{"formula": "bare β-Si3N4(0001)", "case": "reaction ZrCl4 → ZrCl3* + Cl* (dissociative adsorption), 1.50 nm² cell", "xc": "r2SCAN+rVV10", "remark": "other bonds change too; so low a frequency is only rough", "lower bound on the imaginary frequency of the transition state [1/cm]": 186}
{"formula": "a single Ge adatom on Co(0001)", "xc": "transition-state theory on r2SCAN+rVV10", "remark": "this method missed its lab check on barriers; the prefactor is assumed, and may be tenfold off", "single-path hopping rate in the most favorable direction at 25 °C [s⁻¹]": 6.5e+10, "single-path hopping rate in the most favorable direction at 100 °C [s⁻¹]": 2e+11}
{"formula": "monoclinic HfO2", "sg": "P21/c", "case": "zirconium dopant on a hafnium site neighboring a tungsten dopant on a hafnium site, charge +2, atom: Zr with 7 O at 2.04 to 2.28 Å, part of the defect", "xc": "PBEsol ΔSCF on r2SCAN geometries", "remark": "such values missed their lab check, which had only other elements", "Zr 3d core-level shift with respect to Zr_Hf in the 0 charge state [eV]": 0.46}
{"formula": "α-Al2O3", "sg": "R-3c", "case": "vanadium (V, which isn't a vacancy) on Al's site, charge -1, spin 3/2, about C3 symmetry, nucleus: Al with 6 O at 1.84 to 2.01 Å, 2.78 Å from the atom with the most spin, mean of 3 alike", "xc": "HSE", "²⁷Al quadrupolar coupling constant [MHz]": 1.68, "quadrupole asymmetry parameter": 0.68, "spin density integrated over the atom's Voronoi cell [electrons]": 0.005, "site-projected net spin of p character (PAW sphere) [electrons]": -0.001, "atomic d spin population ρd (PAW sphere) [electrons]": 0.002}
{"formula": "amorphous In-Ga-Zn oxide (In:Ga:Zn = 2:1:3)", "case": "O atom (bonded to 1 In and 3 Zn; 2.87 Å from the defect) at an O vacancy holding two H (charge 0; as two H on metals; the missing O was bonded to 4 In; nearest metals In at 2.2 Å, In at 2.3 Å, In at 2.4 Å, In at 2.8 Å and Zn at 3.0 Å)", "xc": "HSE06 on r2SCAN geometries", "remark": "such values missed their lab check; a learned potential made the glass", "C_Q (e²qQ/h) of ¹⁷O [MHz]": -2.75}
{"formula": "gaseous AsH(NEt2)2", "case": "name: bis(diethylamino)arsine", "xc": "r2SCAN-D4//ωB97X-D3(BJ)", "remark": "not checked against measurements", "ionization energy without geometry relaxation [eV]": 7.07, "adiabatic ionisation potential (AIP) [eV]": 6.81}
{"formula": "diamond-cubic Ge", "case": "tin substitutional neighboring a nitrogen substitutional, net spin 1 μB at charge 0 and 0 μB at charge -1", "xc": "r²SCAN", "remark": "one vibration describes it poorly; from an extrapolated curve; such values missed their lab check", "mean number of phonons emitted (Huang–Rhys factor) on relaxing in charge state 0 from the charge -1 geometry": 22}
{"formula": "bare 4H-SiC(11-20)", "case": "C atom (in C2H5O; bonded to 3 H and C) of reacted EtOH (split into C2H5O (on Si) and H (on C)), coverage 0.93 per nm²", "xc": "r2SCAN ΔSCF on r2SCAN+rVV10 geometries", "remark": "other products may be lower", "C 1s core-level binding energy (CLBE, from the surface's pre-adsorption vacuum level, aligned to one measured peak) [eV]": 289.85, "ΔEB(C 1s) relative to the substrate line [eV]": 2.04, "C 1s BE shift from the substrate line (initial-state part only) [eV]": -0.07, "final-state (screening) contribution to the C 1s binding energy shift from the substrate line [eV]": 2.11}
{"formula": "Al3Cu2", "sg": "P-3m1", "case": "free-standing (11-20) slab, 0.61 nm thick,, 3 atomic layers, 300 K, current along [0001]", "xc": "PBEsol on rescaled r2SCAN geometries", "remark": "not checked against measurements", "Sharvin conductance per width GSh/W at a Fermi-level offset of -0.2 eV [G₀/nm]": 4.34, "Sharvin conductance per width GSh/W at a Fermi-level offset of -0.1 eV [G₀/nm]": 4.40, "Sharvin conductance per width GSh/W at a Fermi-level offset of +0.1 eV [G₀/nm]": 4.62, "Sharvin conductance per width GSh/W at a Fermi-level offset of +0.2 eV [G₀/nm]": 5.05}
{"formula": "(100) surface of Si0.5Ge0.5, reconstructed p(2×2) with buckled dimers and initially bare, after adsorbing 9.8 F per square nanometre", "case": "removal of one surface atom as SiF4(g), 1.23 nm² cell", "xc": "r2SCAN+rVV10", "remark": "not checked against measurements; a rebuilt layer, which a real surface needn't reach; an upper bound; one random arrangement of the alloy", "E_removal (easiest site found, any ligands from the surface) [eV]": 2.12}
{"formula": "AlN(0001), with NH2 on three in four of the top Al atoms and NH3 on the rest, then modified (NH2 replaced by F: 1.0 per nm²)", "case": "recoil ejection of F from the surface, kick along the outward normal to the F atom, which has 1 F-Al bond to the surface and lies 0.80 Å below the highest atom, 1.00 nm² cell at 0 K, one trajectory after a recoil of 9.106 eV", "xc": "r2SCAN molecular dynamics", "restoring force F acting on the recoiling F atom at 5.73 fs [eV/Å]": 2.51, "restoring force F acting on the recoiling F atom at 11.92 fs [eV/Å]": 1.97, "restoring force F acting on the recoiling F atom at 17.45 fs [eV/Å]": 1.63, "restoring force F acting on the recoiling F atom at 24.54 fs [eV/Å]": 1.43, "restoring force F acting on the recoiling F atom at 30.85 fs [eV/Å]": 1.20, "restoring force F acting on the recoiling F atom at 38.91 fs [eV/Å]": 0.95}
{"formula": "product complex of the gas-phase abstraction Al(N(CH3)2)3 + O → Al(CH3NCH2)(N(CH3)2)2 + OH", "case": "triplet", "xc": "PBE0-D3(BJ)//ωB97X-D3(BJ)", "remark": "not checked against measurements", "H(298 K) − ΣH(free reactants, 298 K) [kJ mol⁻¹]": -361.9}
{"formula": "rutile O2Sn", "sg": "P42/mnm", "case": "beryllium dopant on a tin site, charge -2, Be relaxed off the site, no free-carrier scattering, 1e20 defects/cm³, averaged over directions", "xc": "PBEsol (partly with r2SCAN force constants) + T-matrix and Boltzmann transport", "remark": "the same calculation in r2SCAN missed its lab check on dopants that give free carriers", "phonon thermal conductivity at 300 K with the defect's mass mismatch but unchanged force constants [W/m-K]": 32.7}
{"formula": "Ruddlesden-Popper Ba4Zr3O10", "case": "(001) film at +2% biaxial strain, space group Cmce", "xc": "GGA-PBEsol", "remark": "not checked against measurements; its symmetry isn't settled", "lowest zone-centre optical mode frequency (34-atom cell, LO–TO splitting neglected) [1/cm]": 21, "highest optical phonon frequency at q = 0 (34-atom cell, no non-analytical correction) [1/cm]": 746}
{"formula": "CN4Si2", "sg": "Aea2", "case": "potassium in an interstitial position", "xc": "DD-RSH-CAM", "dNN(K–C) at q = +1 [Å]": 2.62}
{"formula": "single O2 molecule in an interstitial position in amorphous 2:1 Ga-Zn oxide", "case": "at a site beside a void where it rests at charge 0 as a triplet O2 molecule, with O bonded to no metal, and O bonded to no metal", "xc": "HSE", "remark": "a learned potential made the glass; not checked against measurements, and a related check on crystals missed; one site in one model", "(0/2−) level's depth below the conduction band minimum [eV]": 1.05, "(0/1−) level's depth below the conduction band minimum [eV]": 0.88, "(1−/2−) level's depth below the conduction band minimum [eV]": 1.23}
{"formula": "HfF3-NH2 + H2O2 reaction (aq, Hf–N cleavage, O–O retained, cluster model of oxidized Hf nitride surface)", "case": "3 further explicit waters, etchant at 1 mol/L, a path on which the metal first binds the new group", "xc": "PBE0-D3(BJ)/SMD//B3LYP-D4", "remark": "this method missed its lab check; the change with temperature is unreliable; the metal has fewer neighbors than in many solids, so may react far more easily than its film; the metal may hold too few waters; ωB97M-V's barriers on metals are below measured ones", "log10(k_Eyring/s⁻¹) per bond at 80 °C with 1 mol/L etchant": 5.1}
{"formula": "P diffusion along the Σ11 (113)[1-10] symmetric tilt grain boundary in fcc Ir", "xc": "r²SCAN", "remark": "this method missed its lab check", "ΔE for moving the solute from its most stable bulk Ir site to the segregation site (negative = downhill) [eV]": -0.98}
{"formula": "the aqueous equilibrium [Sn(C2H4NO2)(H2O)2]⁺ ⇌ [Sn(C2H4NO2)(OH)(H2O)] + H⁺", "case": "ligand, in any protonation state: glycinate", "xc": "ωB97M-V/C-PCM//B3LYP-D4 with no outer waters and a literature proton hydration energy", "remark": "the same calculation in ωB97M-V/SMD missed its lab check", "pKa (25 °C)": -1.9}
{"formula": "CH3OH* → CH2OH* + H* on Ru(0001) precovered with 1.3 dmbd nm⁻²", "case": "1.59 nm² cell, dmbd: 2,3-dimethylbutadiene", "xc": "optB88-vdW//rev-vdW-DF2", "remark": "the same calculation in rev-vdW-DF2 missed its lab check on clean surfaces' barriers", "activation energy (Ea) relative to the adsorbed reactant state [eV]": 0.79, "activation energy of the reverse reaction from the separately adsorbed products [eV]": 0.85}
{"formula": "one adsorbed Hf atom on the bare (110) surface of RuAl", "xc": "rev-vdW-DF2", "shortest interatomic distance to Ru at the equilibrium adsorption site (lowest in energy) [Å]": 2.40, "perpendicular height over the clean surface's highest atom, in the most favorable site [Å]": 1.89, "Bader charge at the lowest-energy site [e]": 0.81, "magnitude of the adatom's Hirshfeld magnetic moment (spin only) at the lowest-energy site [Bohr magnetons]": 0.00}
{"formula": "OH-terminated amorphous SiO2 (4.1 OH nm⁻²)", "case": "band of the rock of CH3 bonded to Si (mixed with the antisymmetric Si-C stretch of CH3 bonded to Si; the 3rd highest in wavenumber of 3 such; one mode per cell) at the reacting site after the step O-H* + SiMe3(OMe) → O-SiMe2(OMe)* + CH4, 1.5 nm² cell", "xc": "GGA-PBEsol", "remark": "such values missed their lab check in r2SCAN+rVV10; one small patch, and a learned potential made the glass; the product may have lower forms", "harmonic vibrational frequency [1/cm]": 668}
{"formula": "Li and In co-doped wurtzite ZnO (25% and 25% of cation sites, respectively)", "case": "stress-free, one quasi-random Zn24Li12In12O48 cell, lowest unconstrained path found for polarization reversal in 48 formula units", "xc": "HSE06 on r2SCAN+rVV10 geometries", "remark": "not checked against measurements", "transition-state energy for polarization switching, relative to the initial polar state [meV per formula unit]": 27.6}
{"formula": "otherwise clean InN(10-10)", "case": "reaction NH2* + H* → NH* + H2(g) (elimination from an adsorbed fragment; the group's H leaves with the other site's H, and its N atom bonds to that site) at two bonded surface atoms (In-NH2 and N-H), 1.61 nm² cell", "xc": "r2SCAN+rVV10", "remark": "the surface rearranged as it relaxed", "new N-N bond length in the product [Å]": 1.32}